Computed values

alpha-Al2O3 in R-3c, Tc on Al's site, charge -1, spin 1/2, about C3 symmetry, nucleus: Tc with 6 O at 2.07 to 2.10 Å, part of the defect and with the most spin | HSE (remark: transition-metal guests' couplings missed their lab check; the orbital term is left out, and may be large) | principal ⁹⁹Tc hyperfine value (smallest in size) -108 MHz | principal ⁹⁹Tc hyperfine value (middle in size) -447 MHz | principal ⁹⁹Tc hyperfine value (largest in size) -447 MHz | core-polarization part of the isotropic ⁹⁹Tc hyperfine coupling -69.4 MHz